Simulation summary

According to DFT-r2SCAN, BaAgIn2Ga (No. 107) has an unscreened Drude plasma frequency ħω_p of 5.21 eV, a smallest principal Drude plasma energy ħω_p of 4.57 eV, a lowest plasmon energy of 10.62 eV, a negative of the ratio of the real to the imaginary part of the permittivity at 633 nm of 0.38, a percentage of solar radiation absorbed by an opaque slab of 39 % and a fraction of daylight transmitted by a 10-nm-thick film of 26 %.